Ca₂MoO₅ (C2, No. 5) was studied in HSE, where its computed band gap equals 4.53 eV.

Re₃WTe₂S₂Se₄ (Pm, No. 6) was studied in M11-L, where its computed band gap equals 0.00 eV.

Within rVV10, C₅H₄F₂OS₂ (C2/c, No. 15) ((100)-plane biaxial strain: +1.5%, cell clamped out of plane) is found to have a computed band gap of 3.10 eV.

Within vdW-DF3-opt2, PbCdSnTe₃ (P3m1, No. 156) (+2.4% (0001) biaxial strain) is found to have a computed band gap of 0.00 eV.

Within HSE, Mg₆OsS₆O₂ (I4/mmm, No. 139) is found to have a computed band gap of 1.85 eV.

Within r²SCAN, Cd2Mg5S4Se3 (R3m) is found to have a computed band gap of 1.89 eV.

Within LDA, GeSeTe (Immm) is found to have a computed band gap of 0.00 eV.

Within HSE03, KV2S2O (P4/mmm) (+1.6% biaxial strain in the (001) plane) is found to have a computed band gap of 0.00 eV.